DFT results

compound & space group & system & method & ¹⁴N Fermi contact hyperfine constant [MHz] & axial part b of the ¹⁴N hyperfine interaction (A∥ = a_iso + 2b) [MHz] & e²Qq/h (¹⁴N) [MHz] & site spin magnetisation (Voronoi-cell integration) [electrons] \\
\hline
beta-Si3N4 & P63/m & interstitial Si, charge +3, spin 1/2, about Cs symmetry, nucleus: N with 4 Si at 1.77 to 1.93 Å, 1.93 Å from the atom with the most spin, mean of 2 alike & DD-PBE0 on HSE06 geometries & 3.30 & 1.35 & 0.74 & 0.024 \\